formula; symmetry; case; method; result; observed
cubic perovskite YAlO3; #221; -; PBE; "density 5.317 g/cm³; mean distance to the nearest neighbour 2.010 Å; lattice constant a 3.713 Å; mean distance from the Y site to its 12 nearest neighbours 2.625 Å"; YAlO3 (perovskite, Pnma): density = 5.35 g/cm³ (from unit-cell volume)
Br1 Cs2 I5 Ti1; #107; -; r²SCAN; "density 4.444 g/cm³; mean distance to the nearest neighbour 3.000 Å; lattice constant a 8.196 Å; lattice constant c 11.44 Å; mean distance from the Ti site to its 6 nearest neighbours 2.729 Å"; -
In1 Li7 O4; #12; -; PBE; "density 2.393 g/cm³; mean distance to the nearest neighbour 1.867 Å; lattice constant a 7.073 Å; lattice constant b 5.972 Å; lattice constant c 7.472 Å; β of the conventional cell 90.09 °"; -
Bi1 O3 Rb1; #221; ε_[110] = -0.8%, uniaxial; PBEsol; "density 7.365 g/cm³; mean distance to the nearest neighbour 2.301 Å; shortest distance from Bi to its first shell of neighbours 2.127 Å; longest distance from Bi to its first shell of neighbours 2.133 Å; mean transverse strain 0.195 %"; -
O6 Sc2 Sr1 Ti1; #155; -; PBE; "density 4.104 g/cm³; mean distance to the nearest neighbour 1.976 Å; lattice constant a 5.601 Å; lattice constant c 14.36 Å; mean distance from the Ti site to its 3 nearest neighbours 1.840 Å"; -
fcc Pd; -; under biaxial strain of -3% in the (001) plane; r²SCAN; "density 12.00 g/cm³; mean distance to the nearest neighbour 2.681 Å; shortest distance from Pd to its first shell of neighbours 2.681 Å; longest distance from Pd to its first shell of neighbours 2.792 Å; strain normal to the (001) plane 4.858 %"; unstrained Pd (fcc, Fm-3m): density = 11.99 g/cm³ (293 K)
Hf3 N8 Si3; #174; -; PBEsol; "density 6.490 g/cm³; mean distance to the nearest neighbour 1.826 Å; lattice constant a 8.297 Å; lattice constant c 3.140 Å; mean distance from the Hf site to its 4 nearest neighbours 2.013 Å"; -
Bi2 Co3 Cr3; #187; -; PBE; "density 10.17 g/cm³; mean distance to the nearest neighbour 2.472 Å; lattice constant a 5.777 Å; lattice constant c 4.242 Å; mean distance from the Co site to its 6 nearest neighbours 2.542 Å"; -
ordered Ta0.5Nb0.5C; #166; -; PBEsol; "density 11.25 g/cm³; mean distance to the nearest neighbour 2.219 Å; lattice constant a 3.143 Å; lattice constant c 15.41 Å; mean distance from the Nb site to its 6 nearest neighbours 2.232 Å"; -
rutile MnF2; -; -; r²SCAN; "density 3.953 g/cm³; mean distance to the nearest neighbour 2.092 Å; lattice constant a 4.868 Å; lattice constant c 3.295 Å; mean distance from the Mn site to its 6 nearest neighbours 2.117 Å"; density = 3980 kg/m³ (tetragonal, 298 K), a = 4.873 Å (rutile)
Te4 W1 Zr1; #187; -; rev-vdW-DF2; "density 7.872 g/cm³; mean distance to the nearest neighbour 2.825 Å; lattice constant a 3.690 Å; lattice constant c 14.05 Å; mean distance from the Zr site to its 6 nearest neighbours 2.884 Å"; -
Cl1 Cu1 In1 P1; #187; -; PBE; "density 4.226 g/cm³; mean distance to the nearest neighbour 2.609 Å; lattice constant a 4.520 Å; lattice constant c 5.437 Å; mean distance from the Cu site to its 2 nearest neighbours 2.609 Å"; -
C5 Si4 V1; #160; -; PBE; "density 3.456 g/cm³; mean distance to the nearest neighbour 1.900 Å; lattice constant a 3.099 Å; lattice constant c 38.71 Å; mean distance from the V site to its 4 nearest neighbours 1.967 Å"; -
SbNbO4; P21/c; -; r²SCAN; "density 5.504 g/cm³; mean distance to the nearest neighbour 1.915 Å; lattice constant a 7.618 Å; lattice constant b 5.383 Å; lattice constant c 8.360 Å; β of the conventional cell 101.2 °"; SbNbO4 (stibiocolumbite, Pna21): density = 5.68 g/cm³
Ir1 Ni1 Ta1; #62; -; PBEsol; "density 16.87 g/cm³; mean distance to the nearest neighbour 2.478 Å; lattice constant a 5.951 Å; lattice constant b 3.669 Å; lattice constant c 7.788 Å; mean distance from the Ni site to its 9 nearest neighbours 2.551 Å"; -
Be3 Cd3 S5 Se1; #8; -; PBEsol; "density 4.249 g/cm³; mean distance to the nearest neighbour 2.213 Å; lattice constant a 19.00 Å; lattice constant b 3.764 Å; lattice constant c 6.643 Å; β of the conventional cell 96.69 °"; -
Al1 Bi1 O6 Sc2; #155; -; PBE; "density 5.564 g/cm³; mean distance to the nearest neighbour 1.970 Å; lattice constant a 5.493 Å; lattice constant c 14.45 Å; mean distance from the Al site to its 3 nearest neighbours 1.788 Å"; -
Al1 In1 O3; #194; -; PBEsol; "density 5.767 g/cm³; mean distance to the nearest neighbour 1.940 Å; lattice constant a 3.256 Å; lattice constant c 11.91 Å; mean distance from the In site to its 6 nearest neighbours 2.174 Å"; -
WZ AlAs; -; -; PBE; "density 3.591 g/cm³; mean distance to the nearest neighbour 2.480 Å; lattice constant a 4.045 Å; lattice constant c 6.650 Å; mean distance from the As site to its 4 nearest neighbours 2.483 Å"; AlAs (sphalerite, F-43m): density = 3.732 g/cm³ (293 K, X-ray density)
Hf3 O8 Sn1; #115; -; PBEsol; "density 9.845 g/cm³; mean distance to the nearest neighbour 2.045 Å; lattice constant a 3.556 Å; lattice constant c 10.43 Å; mean distance from the Sn site to its 4 nearest neighbours 2.055 Å"; -
Ge1 N8 Pb1 Si4; #6; -; PBE; "density 4.941 g/cm³; mean distance to the nearest neighbour 1.781 Å; lattice constant a 7.870 Å; lattice constant b 3.047 Å; lattice constant c 8.057 Å; β of the conventional cell 118.7 °"; -
Al1 Ga1 In3 Sb5; #160; -; r²SCAN; "density 5.320 g/cm³; mean distance to the nearest neighbour 2.734 Å; lattice constant a 4.524 Å; lattice constant c 55.47 Å; mean distance from the Sb site to its 4 nearest neighbours 2.773 Å"; -
Mo1 Ru6 Ti1; #187; -; PBEsol; "density 11.30 g/cm³; mean distance to the nearest neighbour 2.655 Å; lattice constant a 5.450 Å; lattice constant c 4.287 Å; mean distance from the Ti site to its 12 nearest neighbours 2.687 Å"; -
Cu1 Fe1 Y1; #74; -; PBE; "density 6.981 g/cm³; mean distance to the nearest neighbour 2.707 Å; lattice constant c 7.530 Å; mean distance from the Fe site to its 6 nearest neighbours 2.588 Å"; -